Calculated properties

| Formula | System | Theory | Remark | Length of the new Si-O bond in the product [Å] |
|---|---|---|---|---|
| methylated amorphous SiO₂ with 2.8 Si-CH₃/nm² and 1.4 OH/nm² (model of SiOCH) | reaction O-H* + SiMe2(nBu)(NMe2) → O-SiMe2(nBu)* + HNMe2 (SiMe2(nBu)(NMe2) = butyl(dimethylamino)dimethylsilane), 1.45 nm² supercell | r2SCAN+rVV10 | one patch of a glass that a learned potential made; the slab may have a lower form | 1.65 |